Simulation summary

Formula  Symmetry  Theory  Remark  ΔE$_{mix}$ vs. P$\bar{3}$m1 Sr$_3$Fe$_2$SnO$_9$ and P$\bar{3}$m1 Ba$_3$Fe$_2$SnO$_9$ [meV atom⁻¹]
SnFe$_2$SrBa$_2$O$_9$  #164  DFT (PBEsol)  doubtful: the cell and its end members may not have kept one structure  0.944